Simulation summary

An ordered monolayer of the phosphonic acid C6H7O3P (R-PO(OH)2 → RPO3H* + H*, R = phenyl, H* on a surface anion) on bare tetragonal SrTiO3(001), TiO2-ended (4.95 molecules per nm², 3 per cell) was studied in rev-vdW-DF2 (remark: this kind of calculation missed its lab check; such tilts were far too large; not every molecule is bonded to the surface; protons moved, so the layer isn't quite the equation's product), where its mean tilt of the tails from the surface normal equals 9.3 degrees.

An ordered monolayer of the phosphonic acid C11H25O3P (R-PO(OH)2 → RPO3H* + H*, R = undecyl, H* on a surface anion) on uncovered (110) surface of TiO2 with the rutile structure (5.23 molecules per nm², 2 per cell) was studied in rev-vdW-DF2 (remark: this kind of calculation missed its lab check; sensitive to the slab's thickness; such tilts were far too large; not every molecule is bonded to the surface; protons moved, so the layer isn't quite the equation's product), where its mean tilt of the tails from the surface normal equals 23.5 degrees.

An ordered monolayer of the thiol C12H23F3S (R-SH → RS* + ½ H2, R = 12,12,12-trifluorododecyl) on bare NiAl(110) (3.46 molecules per nm², 2 per cell) was studied in rev-vdW-DF2 (remark: this kind of calculation missed its lab check; such tilts were far too large), where its mean tilt of the tails from the surface normal equals 51.5 degrees.

Within rev-vdW-DF2, an ordered monolayer of the carboxylic acid C5H10O2 (R-COOH → RCOO* + ½ H2, R = butyl) on bare Re(0001) (4.36 molecules per nm², 2 per cell) (remark: this kind of calculation missed its lab check; such tilts were far too large) is found to have a mean tilt of the tails from the surface normal of 55 degrees.

Within rev-vdW-DF2, an ordered monolayer of the amine C8H19N (R-NH2 → RNH2*, R = octyl) on bare (110) surface of RuAl (3.19 molecules per nm², 2 per cell) (remark: this kind of calculation missed its lab check; r2SCAN+rVV10's magnetism here may be an artefact; such tilts were far too large) is found to have a mean tilt of the tails from the surface normal of 57.5 degrees.

Within rev-vdW-DF2, an ordered monolayer of the alcohol C8H18O (R-OH → RO* + H*, R = octyl, H* on a surface anion) on uncovered (10-10) surface of hexagonal wurtzite-type ZnO (4.47 molecules per nm², 3 per cell) (remark: this kind of calculation missed its lab check; such tilts were far too large; protons moved, so the layer isn't quite the equation's product) is found to have a mean tilt of the tails from the surface normal of 41.7 degrees.

Within rev-vdW-DF2, an ordered monolayer of the sulfonic acid C6H6O3S (R-SO3H → RSO3* + H*, R = phenyl, H* on a surface anion) on bare rutile SnO2(110) (3.11 molecules per nm², 2 per cell) (remark: this kind of calculation missed its lab check; sensitive to the slab's thickness; such tilts were far too large) is found to have a mean tilt of the tails from the surface normal of 47 degrees.